First-principles data

PBE0-D3(BJ)//ωB97X-D3(BJ) predicts that the Co(CO) + Cl⁺ + 2e⁻ channel in the electron ionization of gas-phase CoCl(CO) (remark: not checked against measurements) has a thermochemical threshold energy at 0 K of 17.72 eV.
ωB97M-V//ωB97X-D3(BJ) predicts that the gas-phase dissociative electron attachment e⁻ + FeI(CO)3 → FeI(CO)2⁻ + CO (remark: not checked against measurements; the double hybrid and the other functionals disagree; a ground state's spin is unsure; spin-contaminated) has a thermochemical threshold energy at 0 K of -1.34 eV.
B2GP-PLYP-D3(BJ)//ωB97X-D3(BJ) predicts that the gas-phase dissociative ionization e⁻ + IF7 → IF6 + F⁺ + 2 e⁻ (remark: not checked against measurements) has a thermochemical threshold energy at 0 K of 18.77 eV.
r²SCAN-D4//ωB97X-D3(BJ) gives the gas-phase dissociative ionization e⁻ + TeI → Te⁺ + I + 2 e⁻ (remark: not checked against measurements) a thermochemical threshold energy at 0 K of 10.92 eV.
B2GP-PLYP-D3(BJ)//ωB97X-D3(BJ) gives the gas-phase ion-pair dissociation e⁻ + B(O)H → BH⁺ + O⁻ + e⁻ (remark: not checked against measurements) a thermochemical threshold energy at 0 K of 17.77 eV.
B2GP-PLYP-D3(BJ)//ωB97X-D3(BJ) gives the gas-phase ion-pair formation e⁻ + HfBr(NMe2) → HfBr⁺ + NMe2⁻ + e⁻ (remark: not checked against measurements; the spin-orbit correction may lower a closed shell slightly too much) a thermochemical threshold energy at 0 K of 10.69 eV.
CCSD(T)//ωB97X-D3(BJ) predicts that fragmentation of a free BiCl molecule into the Bi⁻ anion and atomic chlorine upon electron capture (remark: not checked against measurements) has a thermochemical threshold energy at 0 K of 1.90 eV.
B2GP-PLYP-D3(BJ)//ωB97X-D3(BJ) gives the gas-phase dissociative electron attachment e⁻ + TaCl2(NMe2) → TaCl2⁻ + NMe2 (remark: not checked against measurements; a ground state's spin is unsure) a thermochemical threshold energy at 0 K of 2.61 eV.